Simulation summary

Task: estimate the PET-OMat-S+D3(BJ) (machine-learned potential) result for a V(Bi) (q = 0) center in a sheet of Bi2Te3 (35-atom cell, Bi-rich).
Answer: formation energy 2.4 eV

Q: What does MACE-MPA-0 (machine-learned potential) give for a V(B) (q = 0) center in calcite-type GaBO3 (40-atom cell, from the pure elements)?
A: The formation energy is 10.3 eV.

Q: What does optB88-vdW give for an In(Sc) (q = 0) center in monoclinic ScInYGaN4 in P2/m (32-atom cell, from the pure elements) (remark: doubtful: it includes the strain energy of another functional's geometry)?
A: The formation energy is 4.8 eV.

Q: What does PBE+D3(BJ) give for a Te(i) (q = 0) center in trigonal In2Ga2Se3Te in P3m1 (32-atom cell, from the pure elements)?
A: The formation energy is 2.2 eV.

Task: estimate the r2SCAN+D3(BJ) result for a V(Cd) (q = 0) center in hexagonal Mg3Cd in P63/mmc (24-atom cell, Cd-rich) (remark: doubtful: it includes the strain energy of another functional's geometry).
Answer: formation energy 1.5 eV

Q: What does SCAN give for a neutral Pd-on-Si antisite (next to 2 Ni, 2 Pd and 5 Ru) in Ru4PdNi3Si4 in Pm (24-atom cell, from the pure elements) (remark: doubtful: it includes the strain energy of another functional's geometry)?
A: The formation energy is 2.9 eV.

Q: What does PBE give for a V(S) (q = 0) center in hexagonal BaTaS3 in P63/mmc (30-atom cell, from the pure elements)?
A: The formation energy is 2.9 eV.

Q: What does r²SCAN give for a P(Ga) (q = 0) center (site 2 of 4) in triclinic Al2Ga4P3As3 in P1 (36-atom cell, from the pure elements)?
A: The formation energy is 3.0 eV.

Task: estimate the rev-vdW-DF2 result for a V(W) (q = 0) center in trigonal TaWS3Te in P3m1 (24-atom cell, from the pure elements).
Answer: formation energy 3.1 eV

Q: What does r²SCAN give for a neutral Cl vacancy in CaFCl in P4/nmm (under +0.75% of biaxial strain in the (001) plane, 24-atom cell, from the pure elements) (remark: doubtful: it includes the strain energy of another functional's geometry)?
A: The formation energy is 4.7 eV.

Task: estimate the r²SCAN result for a neutral H interstitial in ZrTaSi2 in R-3m (28-atom cell, from the pure elements).
Answer: formation energy 0.6 eV

Task: estimate the MACE-MPA-0 (machine-learned potential) result for a V(In) (q = 0) center in tetragonal InPS4 in I-4 (30-atom cell, from the pure elements).
Answer: formation energy 3.7 eV

Task: estimate the r²SCAN result for a V(Al) (q = 0) center (site 1 of 3) in hexagonal WAl5 in P6322 (48-atom cell, W-rich) (remark: doubtful).
Answer: formation energy 1.6 eV

Task: estimate the PBE+D3 result for a neutral N interstitial in In3NAsSb in P3m1 (24-atom cell, from the pure elements) (remark: doubtful: it includes the strain energy of another functional's geometry).
Answer: formation energy 0.5 eV

Task: estimate the PBEsol result for an O(i) (q = 0) center in tetragonal LaPd2Sb2 in P4/nmm (30-atom cell, from the pure elements).
Answer: formation energy -1.7 eV

Q: What does PET-MAD-S 1.6 (machine-learned potential) give for an Au(Mg) (q = 0) center in CsCl-type MgAu (32-atom cell, Mg-rich)?
A: The formation energy is 2.1 eV.

Q: What does r2SCAN+rVV10 give for a Li(i) (q = 0) center in willemite-II Si3N4 (28-atom cell, N-rich) (remark: doubtful: it includes the strain energy of another functional's geometry)?
A: The formation energy is 4.8 eV.

Q: What does PET-OMat-S (machine-learned potential) give for a neutral Be-on-Cr antisite in Be2Cr in P63/mmc (36-atom cell, Be-rich)?
A: The formation energy is 0.6 eV.

Task: estimate the SCAN result for a neutral C interstitial in ZrTaN2 in P-6m2 (36-atom cell, from the pure elements) (remark: doubtful: it includes the strain energy of another functional's geometry).
Answer: formation energy 5.2 eV

Task: estimate the rSCAN result for a V(N) (q = 0) center (site 3 of 4) in monoclinic YSc5N6 in P2/m (24-atom cell, from the pure elements) (remark: doubtful: it includes the strain energy of another functional's geometry).
Answer: formation energy 4.0 eV

Q: What does PBEsol give for a V(Hg) (q = 0) center (site 3 of 4) in monoclinic Hg4ZnTe5 in Cm (30-atom cell, from the pure elements) (remark: doubtful)?
A: The formation energy is 1.4 eV.

Task: estimate the PBE result for a Si(i) (q = 0) center in orthorhombic Si3GeSn2 in Imm2 (30-atom cell, from the pure elements).
Answer: formation energy 2.0 eV

Q: What does r2SCAN+SOC give for a neutral S vacancy in Ge2STe in Pm (32-atom cell, from the pure elements) (remark: doubtful: it includes the strain energy of another functional's geometry)?
A: The formation energy is 1.5 eV.

Q: What does rev-vdW-DF2 give for a V(Hf) (q = 0) center in hexagonal WHfS2Te2 in P-6m2 (24-atom cell, from the pure elements)?
A: The formation energy is 6.0 eV.

Task: estimate the SevenNet-0 (machine-learned potential) result for a S(Pt) (q = 0) center in a sheet of PtS2 (under +2% of biaxial strain in its plane, 36-atom cell, S-rich).
Answer: formation energy 1.5 eV

Task: estimate the MACE-MPA-0 (machine-learned potential) result for a V(Si) (q = 0) center in cubic CoNi3Si8 in Pm-3m (24-atom cell, from the pure elements).
Answer: formation energy 1.1 eV

Task: estimate the MACE-MPA-0 (machine-learned potential) result for a Ge(i) (q = 0) center in cubic Ge3N4 in I-43d (28-atom cell, Ge-rich).
Answer: formation energy 6.9 eV

Q: What does MACE-MPA-0 (machine-learned potential) give for a V(C) (q = 0) center (next to 3 Si and 1 Ti) in hexagonal TiSiC2 in P63mc (32-atom cell, from the pure elements)?
A: The formation energy is 1.2 eV.

Q: What does MACE-MPA-0 (machine-learned potential) give for a neutral Ge-on-Si antisite (site 3 of 7) in GeSi7C4 in P3m1 (36-atom cell, from the pure elements) (remark: doubtful: it includes the strain energy of another functional's geometry)?
A: The formation energy is 1.1 eV.

Q: What does rev-vdW-DF2 give for a V(Se) (q = 0) center (site 3 of 4) in orthorhombic TaW2MoSe8 in Pmm2 (24-atom cell, from the pure elements)?
A: The formation energy is 2.6 eV.

Task: estimate the r²SCAN result for a neutral Bi vacancy in La2BiO2 in I4/mmm (25-atom cell, from the pure elements).
Answer: formation energy 1.3 eV

Q: What does r²SCAN give for a C(Si) (q = 0) center (site 5 of 6) in triclinic Si6Ge3CSn2 in P1 (36-atom cell, from the pure elements) (remark: doubtful: it includes the strain energy of another functional's geometry)?
A: The formation energy is 3.2 eV.